Simulation summary

[optB88-vdW//rev-vdW-DF2] Pt(CH2CHCH2)2* + H* → Pt(CH2CHCH2)* + CH3CHCH2* on the Si-terminated PtSi(011) surface (b < a < c) (remark: this method puts whole depositions too far uphill): reaction energy for separately adsorbed reactants and products = -0.01 eV
[DD-r2SCAN] monoclinic HfO2 in P21/c, interstitial B, net spin 1 μB at charge -2 and 0 μB at charge -3, in a metastable form at charge -3 (remark: one charge is never the lowest (negative U); the host also self-traps holes; such values missed their lab check): PL FWHM (0 K, hole capture, initial charge -3) = 0.49 eV
[DFT-PBEsol] AlN(10-10)-supported Sb_3 cluster (bare support), lowest total energy among the structures sampled, no cluster-surface reaction (remark: the same calculation in r2SCAN+rVV10 missed its lab check): energy gain per atom on clustering of isolated adatoms (positive if clustering is favorable) = 0.82 eV, energy cost of splitting off one atom as an isolated adatom = 0.77 eV, cluster binding energy per atom with respect to atoms in vacuum (> 0 if bound) = 3.25 eV
[transition-state theory on rev-vdW-DF2//r2SCAN+rVV10] OH-terminated amorphous SiO2 (4.1 OH nm⁻²), reaction O-[C4H12NSi]* + WCl5 → O-WCl4* + [C4H12NSi]Cl at a full inhibitor layer of bis(dimethylamino)dimethylsilane (bound by SiMe2(NMe2)2 + H* → SiC4H12N* + C2H7N; 2.1 per nm²), less one molecule per cell,, 1.45 nm² supercell, gas pressure 10 Pa (remark: not checked against measurements; one patch of a glass that a learned potential made; the reference layer relaxed to a lower form; the slab has a lower form; with estimated vibrations): log10 of the net turnover frequency in s⁻¹ at 250 °C, neglecting competing reactions = -14.2, log10 of the net turnover frequency in s⁻¹ at 400 °C, neglecting competing reactions = -11.2, log10 of the net turnover frequency in s⁻¹ at 550 °C, neglecting competing reactions = -9.3
[harmonic transition-state theory on rev-vdW-DF2] the reaction CH2C(O)CCO* → CHC(O)CCO* + H* on Ir(211) (remark: this method missed its lab check on barriers): 200 °C forward rate constant, log10(k/s⁻¹) = 8.2, 300 °C forward rate constant, log10(k/s⁻¹) = 9.2, 400 °C forward rate constant, log10(k/s⁻¹) = 9.9, log10 of the reverse rate coefficient in s⁻¹ per surface site at 300 °C, for unit coverages of the reacting species = 6.4
[rev-vdW-DF2] surface reaction MoI4* + SiI3* ⟶ MoI3* + SiI4* on the Si-terminated tetragonal MoSi2(112) slab (remark: this method missed its lab check; close to its periodic image, so may depend on the cell's size; only an estimate, as no saddle converged): activation energy relative to the separately adsorbed reactants = 0.53 eV
[r2SCAN-D4//ωB97X-D3(BJ)] gas-phase dissociative electron attachment e⁻ + Ru(allyl)Br(CO)2 → RuBr(CO)2⁻ + allyl (remark: not checked against measurements): thermodynamic threshold energy at 0 K = -0.53 eV
[PBEsol on r2SCAN geometries] amorphous HfO2 capacitor with W(110) electrodes and 6.2 excess O atoms per nm², model's 2 Hf atoms bonded to six O and one W in the amorphous HfO2 in a stack (remark: atoms' shifts narrowly missed their lab check; one small model of the interface; the stack has a lower, rebuilt form; the shift's zero is unsure by a few tenths of an eV; the frozen core made Hf's shifts 21% too large in test molecules): average initial-state Hf 4f core-level shift relative to the mean line in amorphous HfO2 3 to 5.5 Å from the metal = 0.03 eV, Hf 4f ΔBE (initial state, min) vs. the a-HfO2 average at 3–5.5 Å from the metal = -0.17 eV, highest Hf 4f binding energy shift in the initial-state approximation, relative to the average binding energy in amorphous HfO2 at 3–5.5 Å from the metal = 0.22 eV
[RPBE-D3//r2SCAN+rVV10] ZrCl4 adsorbed at the hydroxylated (001) surface of anatase TiO2, with a terminal OH density of 4.7 nm⁻², adsorbed as the whole molecule, 0.78 per square nanometre (remark: not checked against measurements; the real surface's reconstruction is left out): adsorption energy E_ads (negative = exothermic) = -0.59 eV
[DD-PBE0 on HSE06 geometries] diamond cubic silicon in No. 227, Si_i-Sn_Si complex, charge +1, spin 1/2, about Cs symmetry, nucleus: Si with 4 Si at 2.35 to 2.36 Å, 4.5 Å from the atom with the most spin, mean of 2 alike (remark: this charge is never the stable one; the isotropic part lacks core polarization): isotropic HFCC of ²⁹Si = -64.9 MHz, ²⁹Si anisotropic HFCC A_aniso (A∥ = A_iso + 2A_aniso) = -2.05 MHz
[DFT-PBEsol] 2-atom Mo cluster on bare Si0.5Ge0.5(100), with buckled dimers (p(2×2)), prior to any reaction with the substrate (remark: the same calculation in r2SCAN+rVV10 missed its lab check; an atom lies within the surface; may include a change of the surface itself; rests on an intact structure that is metastable against reacting with the surface): energy of the heaped or upright form less the flat-lying form = 1.22 eV
[r2SCAN ΔSCF] amorphous InGaZnO4 (cooled at 3 K/ps), O atom (neighbours Zn at 1.98 Å (which has 4 O), In at 2.13 Å (6 O), Ga at 2.18 Å (5 O), In at 2.20 Å (6 O)), defect-free, quenched sample 1 (remark: not checked against measurements; a learned potential made the glass): core-electron binding energy shift ΔCEBE of O 1s from the O mean in the defect-free film = -0.33 eV
[DFT-r2SCAN] In-Ga-Zn oxide (amorphous, 1:4:1 metal atomic ratio), Zn atom (bonded to 5 O; 3.14 Å from the defect) at an O vacancy holding one H (charge +1; as H on metal; the missing O was bonded to 3 Ga; nearest metals Ga at 1.8 Å, Ga at 2.0 Å, Ga at 2.2 Å, Ga at 3.1 Å and Zn at 3.1 Å) (remark: not checked against measurements; a learned potential made the glass; without the cell's charged background, about 0.2 eV higher per unit of positive charge; with the core hole its sign may differ): initial-state chemical shift of the Zn 1s binding energy from its mean in the defect-free film = 0.13 eV, initial-state contribution to the Zn 1s binding energy shift, referenced to the same atom with no defect present = 0.06 eV
[PBEsol on HSE06 geometries] monoclinic zirconia in No. 14, C_O, charge +2, spin 1, on the O site with 3 Zr at a mean 2.09 Å, about C1 symmetry, nucleus: C with 1 O at 1.32 Å and 3 Zr at 2.37 to 2.44 Å, part of the defect and with the most spin (remark: this charge is never the stable one; the ground state is unsure): isotropic ¹³C hyperfine coupling constant = 57.8 MHz, b(¹³C) (where A∥ = a + 2b) = -27.4 MHz, net spin within the atom's Voronoi cell = 1.098 electrons
[r2SCAN+rVV10] Hf2Si2O5N2 glass, reaction Hf-N + H2O → Hf-OH + H-N of one molecule with one Hf-N bond, at one 2.17 Å bond picked as typical, with the attacked Hf bonded to 3 N and 5 O, and the leaving N to 1 Si and 3 Hf at angles of 90°, 109° and 125° to the bond (remark: barely checked against measurements; a learned potential made the glass; other bonds change too; probably about 0.2 eV too low, to judge by coupled cluster on molecules; the search is unsure in glasses with a metal; the attacked bond doesn't fully break; a higher saddle may lie on the way): TS energy (relative to the isolated molecule and bare glass) = 0.64 eV, reaction barrier measured from the molecule's most stable state beside the bond = 0.93 eV
[rev-vdW-DF2] bare Cu(100) surface, ordered monolayer of the thiol C11H24S (R-SH → RS* + ½ H2, R = undecyl), 4.51 molecules/nm², 2 per cell (remark: this kind of calculation missed its lab check; without the metal adatoms that real thiolates bind): d_SAM (top uncoated-surface atom to top adsorbate atom, excl. H) = 13.5 Å